{"compound": "hexagonal germania", "system": "point defect H_i, charge 0, spin 1/2, about C1 symmetry, nucleus: Ge with 4 O at 1.73 to 1.75 Å, 3.21 Å from the atom with the most spin", "method": "DD-PBE0 on HSE06 geometries", "remark": "this charge is never the stable one; the isotropic part lacks core polarization", "⁷³Ge Fermi contact hyperfine interaction [MHz]": -36.1, "⁷³Ge axial hyperfine parameter b (defined by A∥ = a + 2b) [MHz]": -1.08}
{"compound": "zinc-blende SiGe", "system": "V_Ge-F_i pair, an ordered alloy, charge -2, spin 1/2, about Cs symmetry, nucleus: Ge with 3 Si at 2.39 to 2.45 Å, with the most spin, mean of 2 alike", "method": "HSE06", "remark": "the isotropic part lacks core polarization", "⁷³Ge Fermi contact hyperfine interaction [MHz]": -217, "⁷³Ge axial hyperfine parameter b (defined by A∥ = a + 2b) [MHz]": -9.32}